Computed values

optB88-vdW on rev-vdW-DF2 geometries gives an ordered monolayer of the amine C10H6F17N (R-NH2 → RNH2*, R = 1H,1H,2H,2H-perfluorodecyl) on bare Cu(111) surface (grafting density 3.04 molecules/nm², 1 per simulation cell) (remark: this kind of calculation missed its lab check; such changes were mostly too negative; noisy by about 0.05 eV) a work function change upon coating of -1.17 eV.
optB88-vdW on rev-vdW-DF2 geometries predicts that an ordered monolayer of the amine C10H6F17N (R-NH2 → RNH2*, R = 1H,1H,2H,2H-perfluorodecyl) on bare α-Al2O3(0001) (2.56 molecules per nm², 1 per cell) (remark: this kind of calculation missed its lab check; such changes were mostly too negative) has a work function shift ΔΦ on coating (vacuum-level step, excluding band bending) of -2.05 eV.
r2SCAN+rVV10 on rev-vdW-DF2 geometries predicts that an ordered monolayer of the carboxylic acid C13H10O2 (R-COOH → RCOO* + H*, R = biphenyl-4-yl, H* on a surface anion) on bare anatase TiO2(101) (2.58 molecules per nm², 1 per cell) (remark: this kind of calculation missed its lab check; such changes were mostly too negative) has a work function shift ΔΦ on coating (vacuum-level step, excluding band bending) of -1.33 eV.
optB88-vdW on rev-vdW-DF2 geometries predicts that an ordered monolayer of the phosphonic acid C2H7O3P (R-PO(OH)2 → RPO3H* + ½ H2, R = ethyl) on bare Mo(110) surface (grafting density 3.58 molecules/nm², 1 per simulation cell) (remark: this kind of calculation missed its lab check; such changes were mostly too negative; noisy by about 0.05 eV) has a work function change upon coating of -2.10 eV.